Simulation summary

Q: What does r²SCAN with spin–orbit coupling give for electrons in CaCuScTe2Se [Cmcm] (remark: The undoped crystal's own electrons and holes change the coefficient by 10 μV/K or more up to 10¹⁸ per cm³ at 600 K and up to 10¹⁹ at 900 K, and the second set's often at heavier doping and lower temperature too. Those values, of which some even have their sign reversed, hang on the gap, and on giving electrons and holes the same relaxation time. r2SCAN usually makes a gap too narrow. HSE06 gives these bands a gap of 0.84 eV)?
A: The Seebeck coefficient at 900 K and a carrier concentration of 1e+18 cm⁻³ is 2 μV/K.

Q: What does HSE06 with spin–orbit coupling give for conduction electrons in SrCa$_{2}$(PO$_{4}$)$_{2}$ [R$\bar{3}$m]?
A: The Seebeck coefficient at 900 K and a carrier concentration of 1e+18 cm⁻³ is -745 μV/K, the Seebeck coefficient at 900 K and a carrier concentration of 1e+19 cm⁻³ is -547 μV/K, the Seebeck coefficient at 900 K and a carrier concentration of 1e+20 cm⁻³ is -350 μV/K and the Seebeck coefficient at 900 K and a carrier concentration of 1e+21 cm⁻³ is -161 μV/K.

Task: estimate the HSE06 with spin–orbit coupling result for holes in C4H14F5N2Sc [Ibam] (remark: The holes are so heavy that they may hop rather than move in bands, which the calculation assumes).
Answer: Seebeck coefficient at 900 K and a carrier concentration of 1e+18 cm⁻³ 832 μV/K, Seebeck coefficient at 900 K and a carrier concentration of 1e+19 cm⁻³ 633 μV/K, Seebeck coefficient at 900 K and a carrier concentration of 1e+20 cm⁻³ 434 μV/K and Seebeck coefficient at 900 K and a carrier concentration of 1e+21 cm⁻³ 232 μV/K

Task: estimate the HSE06 with spin–orbit coupling result for holes in MgSb$_{4}$Se$_{7}$ [C2/m].
Answer: Seebeck coefficient at 900 K and a carrier concentration of 1e+18 cm⁻³ -45 μV/K

Q: What does r²SCAN with spin–orbit coupling give for conduction electrons in MgOs$_{3}$B$_{4}$ [Cmcm] (remark: The undoped crystal's own electrons and holes change the coefficient by 10 μV/K or more up to 10²¹ per cm³ at 300 K, up to 10²¹ at 600 K and up to 10²¹ at 900 K, and the second set's often at heavier doping and lower temperature too. Those values, of which some even have their sign reversed, hang on the overlap, and on giving electrons and holes the same relaxation time. r2SCAN can close a real gap. HSE06 gives these bands no gap)?
A: The Seebeck coefficient at 900 K and a carrier concentration of 1e+18 cm⁻³ is 1 μV/K and the Seebeck coefficient at 900 K and a carrier concentration of 1e+19 cm⁻³ is 1 μV/K.

Task: estimate the HSE06 with spin–orbit coupling result for conduction electrons in barium cerate [Imma] (remark: The electrons are so heavy that they may hop rather than move in bands, which the calculation assumes).
Answer: Seebeck coefficient at 900 K and a carrier concentration of 1e+18 cm⁻³ -890 μV/K, Seebeck coefficient at 900 K and a carrier concentration of 1e+19 cm⁻³ -692 μV/K, Seebeck coefficient at 900 K and a carrier concentration of 1e+20 cm⁻³ -493 μV/K and Seebeck coefficient at 900 K and a carrier concentration of 1e+21 cm⁻³ -295 μV/K

Q: What does HSE06 with spin–orbit coupling give for holes in sodalite-type Cd$_{4}$Al$_{6}$O$_{12}$S (remark: The holes are so heavy that they may hop rather than move in bands, which the calculation assumes)?
A: The Seebeck coefficient at 900 K and a carrier concentration of 1e+18 cm⁻³ is 918 μV/K, the Seebeck coefficient at 900 K and a carrier concentration of 1e+19 cm⁻³ is 719 μV/K, the Seebeck coefficient at 900 K and a carrier concentration of 1e+20 cm⁻³ is 521 μV/K and the Seebeck coefficient at 900 K and a carrier concentration of 1e+21 cm⁻³ is 322 μV/K.

Task: estimate the r²SCAN with spin–orbit coupling result for conduction electrons in Al$_{6}$(BO$_{3}$)$_{5}$F$_{3}$ [P6$_{3}$/m].
Answer: Seebeck coefficient at 900 K and a carrier concentration of 1e+21 cm⁻³ -32 μV/K

Q: What does r²SCAN with spin–orbit coupling give for conduction electrons in Sr$_{3}$In$_{4}$Pb [Cmcm] (remark: The undoped crystal's own electrons and holes change the coefficient by 10 μV/K or more up to 10²¹ per cm³ at 300 K, up to 10²¹ at 600 K and up to 10²¹ at 900 K, and the second set's often at heavier doping and lower temperature too. Those values, of which some even have their sign reversed, hang on the overlap, and on giving electrons and holes the same relaxation time. r2SCAN can close a real gap. HSE06 gives these bands no gap)?
A: The Seebeck coefficient at 900 K and a carrier concentration of 1e+18 cm⁻³ is 3 μV/K, the Seebeck coefficient at 900 K and a carrier concentration of 1e+19 cm⁻³ is 3 μV/K and the Seebeck coefficient at 900 K and a carrier concentration of 1e+20 cm⁻³ is 1 μV/K.

Task: estimate the r²SCAN with spin–orbit coupling result for conduction electrons in zirconium diarsenide [Pnma] (remark: The undoped crystal's own electrons and holes change the coefficient by 10 μV/K or more up to 10²¹ per cm³ at 300 K, up to 10²¹ at 600 K and up to 10²¹ at 900 K, and the second set's often at heavier doping and lower temperature too. Those values hang on the overlap, and on giving electrons and holes the same relaxation time. r2SCAN can close a real gap. HSE06 gives these bands no gap).
Answer: Seebeck coefficient at 900 K and a carrier concentration of 1e+18 cm⁻³ -11 μV/K

Task: estimate the r²SCAN with spin–orbit coupling result for conduction electrons in LaNb$_{7}$O$_{19}$ [P321].
Answer: Seebeck coefficient at 900 K and a carrier concentration of 1e+18 cm⁻³ -714 μV/K, Seebeck coefficient at 900 K and a carrier concentration of 1e+19 cm⁻³ -516 μV/K, Seebeck coefficient at 900 K and a carrier concentration of 1e+20 cm⁻³ -317 μV/K and Seebeck coefficient at 900 K and a carrier concentration of 1e+21 cm⁻³ -117 μV/K

Task: estimate the HSE06 with spin–orbit coupling result for electrons in BiSb3Te6 [R3m].
Answer: Seebeck coefficient at 900 K and a carrier concentration of 1e+18 cm⁻³ 48 μV/K and Seebeck coefficient at 900 K and a carrier concentration of 1e+19 cm⁻³ 7 μV/K

Q: What does HSE06 with spin–orbit coupling give for electrons in Re2SbO6 [C2/c]?
A: The Seebeck coefficient at 900 K and a carrier concentration of 1e+18 cm⁻³ is -4 μV/K, the Seebeck coefficient at 900 K and a carrier concentration of 1e+19 cm⁻³ is -4 μV/K and the Seebeck coefficient at 900 K and a carrier concentration of 1e+20 cm⁻³ is -4 μV/K.

Q: What does r²SCAN with spin–orbit coupling give for conduction electrons in quartz-type boron arsenate?
A: The Seebeck coefficient at 900 K and a carrier concentration of 1e+21 cm⁻³ is -52 μV/K.

Q: What does HSE06 with spin–orbit coupling give for conduction electrons in copper gallium telluride [P3m1]?
A: The Seebeck coefficient at 900 K and a carrier concentration of 1e+18 cm⁻³ is -56 μV/K, the Seebeck coefficient at 900 K and a carrier concentration of 1e+19 cm⁻³ is -62 μV/K, the Seebeck coefficient at 900 K and a carrier concentration of 1e+20 cm⁻³ is -109 μV/K and the Seebeck coefficient at 900 K and a carrier concentration of 1e+21 cm⁻³ is -110 μV/K.

Task: estimate the HSE06 with spin–orbit coupling result for holes in SrLuCuS$_{3}$ [Cmcm].
Answer: Seebeck coefficient at 900 K and a carrier concentration of 1e+18 cm⁻³ 710 μV/K, Seebeck coefficient at 900 K and a carrier concentration of 1e+19 cm⁻³ 512 μV/K, Seebeck coefficient at 900 K and a carrier concentration of 1e+20 cm⁻³ 317 μV/K and Seebeck coefficient at 900 K and a carrier concentration of 1e+21 cm⁻³ 144 μV/K

Task: estimate the HSE06 with spin–orbit coupling result for holes in full-Heusler Fe2NbAl [Fm-3m].
Answer: Seebeck coefficient at 900 K and a carrier concentration of 1e+18 cm⁻³ 627 μV/K, Seebeck coefficient at 900 K and a carrier concentration of 1e+19 cm⁻³ 437 μV/K, Seebeck coefficient at 900 K and a carrier concentration of 1e+20 cm⁻³ 253 μV/K and Seebeck coefficient at 900 K and a carrier concentration of 1e+21 cm⁻³ 124 μV/K

Task: estimate the r²SCAN with spin–orbit coupling result for holes in Bi4Te3S3 [R3m] (remark: The undoped crystal's own electrons and holes change the coefficient by 10 μV/K or more up to 10¹⁹ per cm³ at 300 K, up to 10²⁰ at 600 K and up to 10²⁰ at 900 K, and the second set's often at heavier doping and lower temperature too. Those values, of which some even have their sign reversed, hang on the gap, and on giving electrons and holes the same relaxation time. r2SCAN usually makes a gap too narrow. HSE06 gives these bands a gap of 0.03 eV).
Answer: Seebeck coefficient at 900 K and a carrier concentration of 1e+18 cm⁻³ -3 μV/K, Seebeck coefficient at 900 K and a carrier concentration of 1e+19 cm⁻³ 7 μV/K and Seebeck coefficient at 900 K and a carrier concentration of 1e+20 cm⁻³ 94 μV/K

Task: estimate the HSE06 with spin–orbit coupling result for conduction electrons in SrLa$_{2}$F$_{8}$ [Cm].
Answer: Seebeck coefficient at 900 K and a carrier concentration of 1e+18 cm⁻³ -617 μV/K, Seebeck coefficient at 900 K and a carrier concentration of 1e+19 cm⁻³ -419 μV/K, Seebeck coefficient at 900 K and a carrier concentration of 1e+20 cm⁻³ -228 μV/K and Seebeck coefficient at 900 K and a carrier concentration of 1e+21 cm⁻³ -75 μV/K

Task: estimate the r²SCAN with spin–orbit coupling result for electrons in LaY2In3Te6 [C2/m] (remark: The undoped crystal's own electrons and holes change the coefficient by 10 μV/K or more up to 10¹⁸ per cm³ at 300 K, up to 10²⁰ at 600 K and up to 10²⁰ at 900 K, and the second set's often at heavier doping and lower temperature too. Those values, of which some even have their sign reversed, hang on the gap, and on giving electrons and holes the same relaxation time. r2SCAN usually makes a gap too narrow. HSE06 gives these bands a gap of 0.28 eV).
Answer: Seebeck coefficient at 900 K and a carrier concentration of 1e+19 cm⁻³ 5 μV/K

Task: estimate the HSE06 with spin–orbit coupling result for holes in 51R-silicon carbide.
Answer: Seebeck coefficient at 900 K and a carrier concentration of 1e+18 cm⁻³ 739 μV/K, Seebeck coefficient at 900 K and a carrier concentration of 1e+19 cm⁻³ 541 μV/K, Seebeck coefficient at 900 K and a carrier concentration of 1e+20 cm⁻³ 344 μV/K and Seebeck coefficient at 900 K and a carrier concentration of 1e+21 cm⁻³ 160 μV/K

Task: estimate the HSE06 with spin–orbit coupling result for conduction electrons in Bi$_{4}$As$_{2}$S$_{3}$ [P$\bar{3}$m1].
Answer: Seebeck coefficient at 900 K and a carrier concentration of 1e+18 cm⁻³ 28 μV/K and Seebeck coefficient at 900 K and a carrier concentration of 1e+19 cm⁻³ 9 μV/K

Q: What does HSE06 with spin–orbit coupling give for holes in gypsum (CaSO$_{4}$·2H$_{2}$O) (remark: The holes are so heavy that they may hop rather than move in bands, which the calculation assumes)?
A: The Seebeck coefficient at 900 K and a carrier concentration of 1e+18 cm⁻³ is 910 μV/K, the Seebeck coefficient at 900 K and a carrier concentration of 1e+19 cm⁻³ is 711 μV/K, the Seebeck coefficient at 900 K and a carrier concentration of 1e+20 cm⁻³ is 513 μV/K and the Seebeck coefficient at 900 K and a carrier concentration of 1e+21 cm⁻³ is 315 μV/K.

Task: estimate the HSE06 with spin–orbit coupling result for holes in melilite-type Ba$_{2}$ZnGe$_{2}$O$_{7}$ (remark: The holes are so heavy that they may hop rather than move in bands, which the calculation assumes).
Answer: Seebeck coefficient at 900 K and a carrier concentration of 1e+18 cm⁻³ 830 μV/K, Seebeck coefficient at 900 K and a carrier concentration of 1e+19 cm⁻³ 632 μV/K, Seebeck coefficient at 900 K and a carrier concentration of 1e+20 cm⁻³ 434 μV/K and Seebeck coefficient at 900 K and a carrier concentration of 1e+21 cm⁻³ 238 μV/K